[r²SCAN] Mo2As3P (space group Cm): ε2 at 0.5 eV excluding the intraband (Drude) term = 18, ε2 at 0.75 eV excluding the intraband (Drude) term = 25, ε2 at 1 eV excluding the intraband (Drude) term = 19, ε2 at 1.25 eV excluding the intraband (Drude) term = 13, ε2 at 1.5 eV excluding the intraband (Drude) term = 11, ε2 at 2 eV excluding the intraband (Drude) term = 16
[r2SCAN+U] Mg3V5O4(BO3)4 (space group P1): total magnetic moment per atom = 0.0 μB per atom
[r²SCAN] RuRh (space group P-6m2): wavelength of the reflectance dip = 440 nm, dip reflectance = 71 %
[r²SCAN] SrPd4CuSb2 (space group R-3m): small-sphere absorption in water over the 400–700 nm range = 26 μm²/μm³, small-sphere absorption in water over the 700–1350 nm range = 6.1 μm²/μm³
[r²SCAN] ZnIn2O4 (space group Pnma): n(O 2p) per atom summed over filled states = 5.0, VBM-referenced center of mass of the occupied O 2p partial DOS = -2.51 eV
[r²SCAN] Mg14HfZn (space group P-6m2): average atomic basin volume of magnesium from Bader analysis = 15.8 Å3, average atomic basin volume of hafnium from Bader analysis = 83.8 Å3, average atomic basin volume of zinc from Bader analysis = 40.6 Å3
[r²SCAN] TaFeAs (space group Pnma): n(As 4p) per atom summed over filled states = 3.6, centre of gravity of the occupied As 4p states with respect to the Fermi energy = -5.78 eV
[r²SCAN] Mn5Ru3 (space group Cmmm): ε2 at 3 eV excluding the intraband (Drude) term = 23, ε2 at 5 eV excluding the intraband (Drude) term = 8.5
[r²SCAN] Nb5AlSn2 (space group I4/mcm): Nb 4d partial density of states at the Fermi level per eV per Nb atom = 0.76, Al 3p partial density of states at the Fermi level per eV per Al atom = 0.15, Sn 5s partial density of states at the Fermi level per eV per Sn atom = 0.014, Sn 5p partial density of states at the Fermi level per eV per Sn atom = 0.13
[r²SCAN] KCeBe2H8 (space group R-3m): E_hull = 0.0 meV/atom, cohesive energy = 2.99 eV/atom, mass density = 2.56 g/cm³
[r2SCAN+rVV10] C13H12O2S2 (space group P21): electron effective mass along [010] = 6.5 m₀, electron effective mass at 19° from the c axis = 14 m₀, CB effective mass me* at 19° from the a* direction = 16 m₀
[r²SCAN] Sc4Ni3Pt (space group R-3m): shortest Sc–Ni bond length = 2.70 Å, shortest Sc–Pt bond length = 2.78 Å
[GW (G0W0 from r2SCAN)] 2H-YCuO2 (space group P63/mmc): VBM quasiparticle weight Z = 0.69, quasiparticle renormalization factor Z at the CBM = 0.80
[r2SCAN+U+rVV10] TlMnTiCl6 (space group Cc): electron effective mass along [010] = 7.8 m₀, effective mass of electrons along the crystallographic a axis = 12 m₀, electron effective mass along c = 16 m₀
[r²SCAN] EuH2 (space group P6_3/mmc): ε2 at 3 eV excluding the intraband (Drude) term = 1.0, ε2 at 5 eV excluding the intraband (Drude) term = 8.2
[r²SCAN] ZrVCo (space group Imma): unscreened plasma energy of the conduction electrons = 3.58 eV, minimum unscreened ħω_p over polarizations = 3.45 eV, energy of the lowest-lying plasmon = 9.40 eV, plasmonic FOM (−Re ε/Im ε) at 633 nm = 0.08, αs (opaque sample) = 38 %, T_vis of a 10 nm film = 15 %
[r²SCAN] ScFe2GeC (space group Cmcm): total magnetic moment per atom = 0.0 μB per atom
[r2SCAN+rVV10] K2Sc2SnSe6 (space group C2/m): electron effective mass m* = 0.66 m₀
[r2SCAN shifted to the HSE06 gap] PmRhTe (space group F-43m) (remark: 4f levels left out): static index of refraction (electronic only) = 3.73, electronic contribution to the dielectric constant = 13.9, n(589 nm) = 4.31, lowest photon energy with direct absorption coefficient α_dir ≥ 1 μm⁻¹ = 1.25 eV, calculated excess of the optical onset over the energy gap = 0.06 eV, lowest photon energy with direct absorption coefficient α_dir ≥ 10 μm⁻¹ = 1.63 eV
[r2SCAN shifted to the HSE06 gap] ZnAl4As4Se (space group R3m): real part of the refractive index at 589 nm with the electric field perpendicular to c = 2.99, index of refraction along c at a wavelength of 589 nm = 3.02
[r²SCAN] Fe4Al3Si (space group P4/mmm): CIELAB lightness L* = 74, a* coordinate in CIELAB color space = 1, b* coordinate in CIELAB colour space = 2, chroma (C*ab) = 3
[r²SCAN] Tm2Pt (space group Pnma): shortest Tm–Pt bond length = 2.77 Å
[r²SCAN] LiCu6Al (space group P-6m2): optical reflectivity R at 450 nm = 62 %, optical reflectivity R at 550 nm = 74 %, optical reflectivity R at 633 nm = 82 %, optical reflectivity R at 650 nm = 83 %
[r²SCAN] LaRuIn (space group C2/m): n(La 5d) per atom summed over filled states = 2.1, centre of gravity of the occupied La 5d states with respect to the Fermi energy = -2.18 eV, n(La 4f) per atom summed over filled states = 0.2, centre of gravity of the occupied La 4f states with respect to the Fermi energy = -1.49 eV, n(Ru 4d) per atom summed over filled states = 7.4, centre of gravity of the occupied Ru 4d states with respect to the Fermi energy = -2.13 eV